Computed values

At the PBEsol level, Ga3Al3N5P [Cm, no. 8] shows a density of states within about 0.4 eV of the Fermi level of 0.020 states/eV per atom. According to HSE06@PBE, HfSiC2 [P6_3mc, no. 186] has a calculated band gap of 1.75 eV.